[r²SCAN+rVV10//rev-vdW-DF2] reaction Hf(NH2)Cp2Cl* + H* → Hf(NH2)Cp2* + HCl* on Hf/N-terminated HfN(100) (remark: the same calculation in rev-vdW-DF2 missed its lab check; the path may rise further; the barrier may be far too high, as the path may not begin at the reactant's lowest pose; only an estimate, as no saddle converged; a reactant or product has no intact minimum): activation energy relative to the separately adsorbed reactants = 4.52 eV
[DFT-PBEsol] OH-terminated α-cristobalite SiO₂(101) with 4.9 single Si-OH groups per nm², band of the Si-O stretch of OH bonded to Si (mixed with the bend of OH bonded to Si; motion of the slab's own bonds; 9 modes per cell) at the reacting site before the step O-H* + Hf(OMe)4 → O-Hf(OMe)3* + MeOH, 1.6 nm² cell (remark: such values missed their lab check in r2SCAN+rVV10): intensity-weighted mean harmonic frequency = 911 cm-1
[r²SCAN ΔSCF on r²SCAN+rVV10 geometries] bare (111)-oriented aluminum surface, I atom (bonded to Si, and to Al of the surface; one of 2 alike) of intact adsorbed SiH2I2, coverage 0.91 per nm² (remark: its lab check passed, but had no case like this): I 3d5/2 binding energy (referenced to the Fermi level, calibrated to one measured line) = 619.42 eV
[DFT-r2SCAN] Ge3≡Ge• dangling bond near the GeO₂/Ge(001) interface, 1.5 Å into the Ge from interface 2, total charge 0, reaction: Ge• + NH3 → Ge-NH2 + H (remark: one path at one site in one model; the bonds that change differ from those named; the released atom ends up bonded, not free; an end point may not be fully relaxed; may include a change elsewhere in the stack; only H's modes are counted; not checked against measurements): ZPE correction to Ea,fwd with ordinary hydrogen (protium) = -0.190 eV, ZPE correction to Ea,fwd with D in place of H = -0.134 eV, ZPE correction to the reverse activation energy (H) = -0.067 eV, zero-point vibrational energy correction to the reverse activation barrier, deuterium isotope = -0.048 eV, ΔZPE of reaction for H = -0.123 eV, zero-point vibrational energy (ZPVE) correction to the energy of reaction, deuterium case = -0.087 eV